Calculated properties

DFT (PBE) run on Hf₂N₅Nb₂Zr in R3̄m, -1% biaxial strain in the (0001) plane finished: strain component in the direction normal to (0001) = 0.906 %
DFT (PBEsol) run on wurtzite zinc oxide, -2.4% biaxial strain in the (0001) plane finished: strain component in the direction normal to (0001) = 2.365 %
r2SCAN meta-GGA run on Mo₃Nb₃W in R3m, +2% biaxial strain in the (0001) plane finished: strain component in the direction normal to (0001) = -1.533 %
r2SCAN meta-GGA run on Sn7Si in P3m1, -1.5% biaxial strain in the (0001) plane finished: strain component in the direction normal to (0001) = 0.654 %